At the PBEsol level, the tetragonal polymorph of ZrO2 (P42/nmc) (epitaxially strained to the (111) plane of the polar phase at -3% biaxial strain, in its own lowest-energy orientation) (remark: the same calculation in r2SCAN+rVV10 missed its lab check; the tetragonal cell is distorted, and is tetragonal only on average) shows a relative energy (polar Pca2_1 film = 0) of -40.7 meV per formula unit.
At the r2SCAN+rVV10 level, lanthanum-doped Hf0.5Zr0.5O2 in the polar Pca2_1 phase, La on 6.25% of cation sites with compensating V_O on 1.56% of O sites (coherent with the (001) plane of the polar phase at -2% biaxial strain, in its own most stable orientation, one SQS supercell (Hf15Zr15La2O63)) (remark: not checked against measurements) shows a relative energy (polar Pca2_1 film = 0) of -22.8 meV per formula unit.
At the HSE06 on r2SCAN+rVV10 geometries level, HfO2 in the antipolar orthorhombic phase, space group Pbca (No. 61) (epitaxially strained to the (001) plane of the polar phase at +3% biaxial strain, in its own lowest-energy orientation) (remark: not checked against measurements) shows a relative energy (polar Pca2_1 film = 0) of -14.5 meV per formula unit.
At the HSE06 on r2SCAN+rVV10 geometries level, Ti-substituted Pca2₁ ZrO2, 6.25% of cation sites (coherent with the (001) plane of the polar phase at +2% biaxial strain, in its own most stable orientation, one SQS supercell (Zr30Ti2O64)) (remark: not checked against measurements) shows a relative energy (polar Pca2_1 film = 0) of -11.9 meV per formula unit.
According to LDA, polar orthorhombic (Pca21) ZrO2 with Sc on 6.25% of the cation sites and compensating vacancies on 1.56% of the O sites (clamped to the polar phase's (111) plane at +2% biaxial strain, in its own lowest orientation, one quasi-random Zr30Sc2O63 cell) (remark: not checked against measurements) has a relative energy (polar Pca2_1 film = 0) of 0.0 meV per formula unit.
At the r2SCAN+rVV10 level, Y-doped tetragonal (P42/nmc) Hf0.5Zr0.5O2 with Y on 6.25% of cation sites and compensating vacancies on 1.56% of O sites (coherent with the (111) plane of the polar phase at 0% biaxial strain, in its own most stable orientation, one SQS supercell (Hf15Zr15Y2O63)) (remark: this method missed its lab check) shows a relative energy (polar Pca2_1 film = 0) of 21.4 meV per formula unit.
According to LDA, Sc-doped monoclinic Hf0.5Zr0.5O2 (P21/c) with Sc on 6.25% of cation sites and charge-compensating vacancies on 1.56% of O sites (coherent with the (001) plane of the polar phase at +1% biaxial strain, in its own most stable orientation, one SQS supercell (Hf15Zr15Sc2O63)) (remark: not checked against measurements) has a relative energy (polar Pca2_1 film = 0) of -43.5 meV per formula unit.
According to r2SCAN+rVV10, Sr:HfO2 in the antipolar Pbca phase, 3.12 cation% Sr, with compensating V_O on 1.56% of O sites (coherent with the (001) plane of the polar phase at +3% biaxial strain, in its own most stable orientation, one SQS supercell (Hf31SrO63)) (remark: not checked against measurements) has a relative energy (polar Pca2_1 film = 0) of -40.4 meV per formula unit.
At the r2SCAN+rVV10 level, Ba-doped monoclinic HfO2 (P21/c) with Ba on 3.12% of cation sites and charge-compensating vacancies on 1.56% of O sites (coherent with the (111) plane of the polar phase at 0% biaxial strain, in its own most stable orientation, one SQS supercell (Hf31BaO63)) (remark: not checked against measurements; the monoclinic phase is strongly distorted) shows a relative energy (polar Pca2_1 film = 0) of 55.3 meV per formula unit.
According to r2SCAN+rVV10, gadolinium-doped ZrO2 in the polar Pca2_1 phase, Gd on 6.25% of cation sites with compensating V_O on 1.56% of O sites (coherent with the (001) plane of the polar phase at -3% biaxial strain, in its own most stable orientation, one SQS supercell (Zr30Gd2O63)) (remark: not checked against measurements) has a relative energy (polar Pca2_1 film = 0) of -58.1 meV per formula unit.
At the LDA level, calcium-doped ZrO2 in the polar Pca2_1 phase, Ca on 3.12% of cation sites with compensating V_O on 1.56% of O sites (coherent with the (111) plane of the polar phase at -2% biaxial strain, in its own most stable orientation, one SQS supercell (Zr31CaO63)) (remark: not checked against measurements) shows a relative energy (polar Pca2_1 film = 0) of 0.0 meV per formula unit.
At the r2SCAN+rVV10 level, tetragonal (P42/nmc) ZrO2 with Sr on 3.12% of the cation sites and compensating vacancies on 1.56% of the O sites (clamped to the polar phase's (001) plane at -2% biaxial strain, in its own lowest orientation, one quasi-random Zr31SrO63 cell) (remark: this method missed its lab check) shows a relative energy (polar Pca2_1 film = 0) of 14.0 meV per formula unit.